Simulation summary

MACE-MPA-0 (machine-learned potential) run on (100) Al8Rh surface (#139), film thickness 4.2 Å finished: surface energy σ = 1.00 J/m²
r²SCAN run on 1:2 ordered perovskite barium magnesium tantalate, hafnium atom occupying a tantalum lattice site (Hf_Ta), 1-in-6 replacement finished: a-axis lattice constant = 5.798 angstrom, c = 7.128 angstrom, mean distance between the dopant and its 6 nearest neighbours = 2.084 angstrom, relative change in volume per atom = 0.963 %
r2SCAN+rVV10 run on (010) FeN2Sr surface (#14), film thickness 15.3 Å (remark: doubtful: it includes the strain energy of another functional's geometry) finished: surface energy σ = 1.22 J/m²
LDA run on CrRh2 (#194) finished: calculated band gap = 0.00 eV
TM run on (010) Ag3Al2Au8 surface (#65), film thickness 22.4 Å finished: DOS within ~0.2 eV of EF = 0.323 states/eV per atom
PBEsol run on YLuF6 (Fm-3m), neutral Y interstitial, 32-atom cell finished: total spin magnetic moment of the cell = 1 μB, largest local spin magnetic moment μ_spin = 0.213 μB
r²SCAN run on Fe2Pt9Au (P4/mmm), Pd substituting for Pt (site 3 of 4), 1 in 36 finished: a-axis lattice constant = 3.908 angstrom, c = 11.82 angstrom, mean distance between the dopant and its 12 nearest neighbours = 2.739 angstrom, relative change in volume per atom = -0.058 %
r2SCAN+D3(BJ)-ATM run on Ba3MoO6 (#12), phosphorus atom occupying an oxygen lattice site (P_O) (4-fold site), 1-in-18 replacement finished: total spin magnetic moment of the cell = 1 μB, largest local spin magnetic moment μ_spin = 0.512 μB
PBEsol run on AgCa3Mg2 (#123) finished: ΔEf = -0.15 eV/atom
PBEsol+DMFT run on Mo2V2S3Te5 (P3m1), neutral Te-on-S antisite (site 3 of 3), 36-atom cell finished: largest paramagnetic-state d-shell local moment at long times = 0.819 μB, largest instantaneous d-electron local moment = 2.044 μB
r²SCAN run on hafnium disulphide (HfS2) (#227) finished: ΔEf = -1.82 eV/atom
LDA run on (11-20) AuInNi2Sb surface (#156), film thickness 8.5 Å finished: electron work function = 4.72 eV
HSE06 run on ZnHfN2 (P3m1), C substituting for N (6-fold site), 1 in 18 (remark: doubtful: it includes the strain energy of another functional's geometry) finished: ΔE_sub = 3.61 eV
SevenNet-0+D3(BJ) (machine-learned potential) run on Cs2LiBi (Cmcm), Sn substituting for Bi, 1 in 8 finished: ΔE_sub = 0.85 eV
MACE-MPA-0 (machine-learned potential) run on SrCa3AgPd3 (Pmm2) finished: S-wave velocity of the polycrystalline material = 1.827 km/s, θD^el = 211.7 K
HSE06 run on (11-20) AuFeO6Sr2 surface (#148), film thickness 8.4 Å (remark: not the ground state) finished: electron work function = 5.81 eV